- pristine (110) surface of NiAl, reaction MoCl5 → MoCl4* + Cl* at a full inhibitor layer of butanethiol (bound by BuSH → C4H9S* + ½ H2; 6.5 per nm²), 0.92 nm² cell: r²SCAN+rVV10 (remark: not checked against measurements; a higher saddle may lie on the way; a surface atom is drawn up, over an unknown barrier; an unconfirmed saddle; the adsorbed precursor is ionized, so this holds only at about one per cell; the inhibitors move aside, over an unknown barrier) activation barrier relative to the adsorbed state 1.87 eV